First-principles data

Crystal	System	Method	Remark	Result
a 5-atom Al cluster on bare monoclinic HfO2(-111)	lowest form found, unreacted with the surface	r²SCAN+rVV10	this method missed its lab check	energy per metal atom referenced to the bulk phase of the metal 0.77 eV; per-atom atomization energy of the supported cluster, to free atoms and the bare surface 2.96 eV; fragmentation energy into adsorbed clusters of 3 and 2 atoms 1.52 eV
5-atom Ta nucleus on a substrate-free MoS2 monolayer with one S vacancy for every 16 top S sites	lowest-energy isomer identified, without surface reaction	rev-vdW-DF2	the same calculation in r2SCAN+rVV10 missed its lab check; rests on an intact structure that is metastable against reacting with the surface	energy per metal atom referenced to the bulk phase of the metal 2.20 eV; per-atom atomization energy of the supported cluster, to free atoms and the bare surface 6.06 eV
supported Ir_3 cluster on (2×1) Si(100) with a non-alternating NH2/H termination (one of each per dimer, NH2 on one side of the row only)	lowest-energy configuration found, surface reaction allowed	GGA-PBEsol	the same calculation in r2SCAN+rVV10 missed its lab check; may include a change of the surface itself; an atom lies within the surface; it reacts with the surface, and a lower structure may well be missing	energy per metal atom referenced to the bulk phase of the metal 0.82 eV; per-atom atomization energy of the supported cluster, to free atoms and the bare surface 7.56 eV
adsorbed Ru cluster of 5 atoms on alpha-cristobalite SiO2 (101) having 4.9 Si-CH3 terminations per nm²	lowest-energy isomer identified, without surface reaction	r²SCAN+rVV10	this method missed its lab check	energy per metal atom referenced to the bulk phase of the metal 3.42 eV; per-atom atomization energy of the supported cluster, to free atoms and the bare surface 3.25 eV